First-principles data

FeCaF₅ in P2₁/c was studied in r2SCAN+U, where its spacing between the uppermost valence band and the next one of like spin equals 0.00 eV.
Within r2SCAN, AuCu₄U in F-43m is found to have a density of states at the Fermi level of 0.58 per eV per atom.
Within r2SCAN, Pt₄Fe₅ in I4/mmm is found to have an E_form of -0.2 eV/atom.
Within r2SCAN, In₂RhSm in Cmcm is found to have a per-atom electron population of the occupied Sm(5d) states of 2.1, an occupied Sm 5d band centre relative to EF of -2.47 eV, a per-atom electron population of the occupied Rh(4d) states of 8.5, an occupied Rh 4d band centre relative to EF of -2.30 eV, a per-atom electron population of the occupied In(5s) states of 1.1 and an occupied In 5s band centre relative to EF of -6.15 eV.